crystal  space group  functional  result
MnTiN$_2$  Pna2$_1$, No. 33  DFT-r2SCAN  ρ$_{calc}$ 4.45 g/cc; E$_{coh}$ per atom 5.59 eV atom⁻¹
CuAl$_2$PN$_4$(0 0 1) slab  Pnma, No. 62  DFT-r2SCAN  E$_{surf}$ 2.03 J m⁻²